formula; system; theory; remark; result
Ni substituting for Al at the coincidence interface of RuAl(110) with O-terminated α-quartz SiO2(0001); substituting on the most open Al site, one solute atom per 1.26 nm², matched at 10:6 surface cells, rotated by 0°, SiO2 strained by 1.1% and -1%; r²SCAN; "not checked against measurements; an idealized interface, with no sites tried inside the SiO2; the partner has distorted; the host has moments that may be an artifact; the interface was relaxed in a higher electronic state"; bulk-to-segregation-site energy difference for the solute, substitutional in bulk RuAl as reference (negative = exothermic segregation) 0.31 eV
W substituting for Al at the coincidence interface of RuAl(110) with N-terminated TiN(111); one solute atom per 1.64 nm², matched at 13:21 surface cells, rotated by 11.3°, TiN strained by 1.7% and -1.2%; r²SCAN; "not checked against measurements; an idealized interface, with no sites tried inside the TiN"; energy change on moving the solute from a substitutional site in bulk RuAl to the most stable segregation site 0.06 eV